Compound & Case & Theory & Remark & Result \\
\hline
gas-phase protolysis NiCp2 + CH3OH → Ni(CH3O)Cp + CpH & - & r2SCAN-D4//ωB97X-D3(BJ) & the same calculation in ωB97M-V missed its lab check on activation energies; the saddle lies below the separated products & TS enthalpy relative to isolated reactants (triplet surface, T = 298 K) 78.6 kJ/mol \\
gas-phase reaction Ag(NMe2) → AgH + MeN=CH2 & - & CCSD(T)//PBE0-D3(BJ) & not checked against measurements & H$_{TS}$ − H$_{reactants}$ at 298 K, single step 152.9 kJ/mol \\
protonolysis reaction NbCl$_5$ + CH$_3$CH(CH$_3$)OH → Nb(CH$_3$CH(CH$_3$)O)Cl$_4$ + HCl in the gas phase & - & PW6B95-D3(BJ)//ωB97X-D3(BJ) & the same calculation in ωB97M-V missed its lab check on activation energies & enthalpy barrier at 298 K with respect to the free reactants on the singlet potential energy surface -10.0 kJ/mol \\
the gas-phase reaction Rh(thd)(C2H4)2 + H2 → RhH(C2H4)2 + Hthd & thd: 2,2,6,6-tetramethyl-3,5-heptanedionato & ωB97M-V//PBE0-D3(BJ) & not checked against measurements; the saddle lies below the separated products; oxidative addition wasn't searched & one-step activation enthalpy at 298 K relative to the separated reactants 123.8 kJ/mol; one-step free-energy barrier at T = 298 K and p = 1 bar, measured from the isolated reactants 151 kJ/mol; one-step free-energy barrier at T = 500 K and p = 1 bar, measured from the isolated reactants 173 kJ/mol; one-step free-energy barrier at T = 700 K and p = 1 bar, measured from the isolated reactants 195 kJ/mol \\